Pnma SrZrO3(010) on F-43m SiGe(110) / r²SCAN+rVV10 / work of separation 1.38 J/m² / shortest distance across 1.70 Å / interface dipole -1.66 eV